formula, symmetry, system, method, result
BiTeSe₄, P1̄, -, r2SCAN-L, DOS near E_F (about ±0.2 eV) 0.582 states/eV per atom
MnAu₂Zn, -, "(110)-oriented slab, approx. thickness 9 Å, Ag instead of the outermost Au", PBEsol, DOS near E_F (about ±0.2 eV) 0.465 states/eV per atom; max. atomic spin moment m_s 4.088 μB